When a Cl atom (in C2H6ClSi; bonded to Si, and to Ir of the surface) of reacted SiMe2Cl2 (split into C2H6ClSi (on Ir) and Cl (on Ir)) on uncovered (111) face of iridium (adsorbate coverage of 0.98 per nm²) is calculated with r2SCAN ΔSCF on r2SCAN+rVV10 geometries (remark: its lab check passed, but had no case like this; other products may be lower), the Cl 2p3/2 binding energy (referenced to the Fermi level, calibrated to one measured line) is 198.75 eV.